First-principles data

formula  space group  functional  remark  alloy formation enthalpy from the P6̄2m parent compounds MnFeAs and MnRuAs [meV atom⁻¹]
Mn3FeRu2As3  Amm2  SevenNet-l3i5 (machine-learned potential)  doubtful: the cell and its end members may not have kept one structure  -9.609